Computed values

Q: What does r2SCAN give for the S_O-Hf_Ga associate in beta-gallia?
A: The transition level (3+/+) above Ev is 0.38 eV.

Task: estimate the HSE06 result for a Te_Bi center in yttrium bismuth oxide Y3BiO3 (space group C2/m, monoclinic).
Answer: transition level (+/-) above Ev 0.34 eV and transition level (+/-) below Ec 0.37 eV

Task: estimate the HSE06 result for interstitial W in Y6WO12 (space group R-3).
Answer: triple donor level (3+/2+) above Ev 3.04 eV and triple donor level (3+/2+) below Ec 1.49 eV

Task: estimate the DD-RSH-CAM result for a Si_Ga center in CaGaO(BO3) (space group Ccc2, orthorhombic).
Answer: transition level (+/-) above Ev 7.39 eV and transition level (+/-) below Ec 0.96 eV

Task: estimate the r2SCAN with HSE06 band edges result for a V_Y center in LuYO2(O2) (space group Cm, monoclinic) (remark: further charges may be stable).
Answer: triple acceptor level (2-/3-) above Ev 2.42 eV and triple acceptor level (2-/3-) below Ec 3.43 eV

Q: What does r2SCAN with HSE06 band edges give for a V_In center in copper zinc indium sulfide Cu2ZnIn2S5 (space group Cm, monoclinic) (Wyckoff position 2a (0.8, 0, 0.82)) (remark: further charges may be stable)?
A: The triple acceptor level (2-/3-) above Ev is 0.80 eV and the triple acceptor level (2-/3-) below Ec is 0.36 eV.

Q: What does PBE0 give for C on Al's site next to Ge on Al's site in α-Al2O3 (space group R-3c) (remark: C_Al–Ge_Al(-3) has rearranged away from the named sites; the host may rearrange around C_Al–Ge_Al(-3); C_Al–Ge_Al(-4) can rearrange into a lower defect; C_Al–Ge_Al(-4) has rearranged away from the named sites; the host may rearrange around C_Al–Ge_Al(-4); C_Al–Ge_Al(-4) may not be converged)?
A: The transition level (3-/4-) above Ev is 6.98 eV.

Q: What does HSE06 give for a Mg_Mo center in strontium magnesium molybdenum oxide (Sr2MgMoO6) (space group I4/m, tetragonal)?
A: The transition level (-/3-) above Ev is 1.76 eV, the transition level (-/3-) below Ec is 1.79 eV, the transition level (3-/4-) above Ev is 1.98 eV and the transition level (3-/4-) below Ec is 1.56 eV.

Task: estimate the HSE06 result for a F_S center in GaPSeS3 (space group P1, triclinic) (Wyckoff position 1a (0.59, 0.66, 0.74)).
Answer: transition level (+/-) above Ev 1.64 eV and transition level (+/-) below Ec 1.50 eV

Task: estimate the r2SCAN with HSE06 band edges result for a K_Cs center in caesium hydroxide (CsOH) (space group Pnma, orthorhombic).
Answer: acceptor level (0/-) above Ev 5.25 eV and acceptor level (0/-) below Ec 0.17 eV

Q: What does DD-RSH-CAM give for a F_O center in B-tantalum(V) oxide (at (0.11, 0.45, 0.97), Wyckoff 8f) (remark: further charges may be stable)?
A: The donor level (+/0) above Ev is 5.00 eV and the donor level (+/0) below Ec is 0.70 eV.

Task: estimate the r2SCAN with HSE06 band edges result for a Li_Mg center in magnesium zinc sulfide MgZn2S3 (space group Imm2, orthorhombic) (remark: further charges may be stable).
Answer: acceptor level (0/-) above Ev 0.61 eV and acceptor level (0/-) below Ec 3.08 eV

Task: estimate the r2SCAN+rVV10 with HSE06 band edges result for a F_Te center in ordered Cd0.75Zn0.25Te (space group P-43m, cubic).
Answer: transition level (+/-) above Ev 1.08 eV and transition level (+/-) below Ec 0.63 eV

Q: What does HSE06 give for a Ni_In center in HgIn4P4S (space group R3m, rhombohedral) (Wyckoff position 3a (0, 0, 0.4))?
A: The acceptor level (0/-) above Ev is 0.35 eV and the acceptor level (0/-) below Ec is 0.82 eV.

Task: estimate the HSE06 result for a V_Al center in Al2CS (space group P-4m2, tetragonal) (remark: further charges may be stable).
Answer: double donor level (2+/+) above Ev 0.34 eV, double donor level (2+/+) below Ec 0.84 eV, donor level (+/0) above Ev 1.15 eV and donor level (+/0) below Ec 0.04 eV

Task: estimate the r2SCAN+rVV10 with HSE06 band edges result for Se vacancy in MgCdSe2 (space group R3m) (site 3a at 0 0 0.88).
Answer: transition level (2+/0) above Ev 1.03 eV and transition level (2+/0) below Ec 1.28 eV